Calculated properties

We ran MACE-MPA-0 (machine-learned potential) on Ba4Se3S in Pm-3m and found that its shear modulus (VRH average) is 23.91 GPa, its polycrystalline Young's modulus (Hill) is 60.37 GPa, its C11 is 87.34 GPa, its C12 is 19.84 GPa, its C44 is 18.93 GPa and its Hill-averaged Poisson ratio is 0.262.

When HfGeO4 in P-421m is calculated with PBEsol, the C13 is 160.1 GPa, the C33 is 481.3 GPa, the C44 is 115.8 GPa, the Hill-averaged Poisson ratio is 0.284, the longitudinal sound velocity v_l (polycrystalline) is 6.919 km/s and the transverse wave speed c_T in a polycrystalline solid is 3.802 km/s.

We ran MACE-MPA-0 (machine-learned potential) on a sheet of ScSbSeTe2 (on the lattice of AsSbSeTe2) (remark: without LO-TO splitting) and found that its maximum zone-center phonon frequency (no LO-TO splitting) is 229 cm-1.

We ran HSE06 on hexagonal Cr2SbTe2 in P63/mmc, hexagonal and found that its highest spin moment of any atom is 3.324 μB.

We ran PBEsol on a sheet of HfSe2 and found that its conduction band minimum below the vacuum level is 5.04 eV.

When tetragonal GeSiW in I4mm, tetragonal is calculated with r2SCAN, the formation energy from the elements is -0.06 eV/atom.

When monoclinic Al5In2P2Sb5 in Cm, monoclinic is calculated with PET-OMat-S (machine-learned potential), the shear modulus (VRH average) is 27.87 GPa and the polycrystalline Young's modulus (Hill) is 70.58 GPa.

We ran PBE on BeZn2 in Amm2 and found that its formation energy from the elements is 0.17 eV/atom.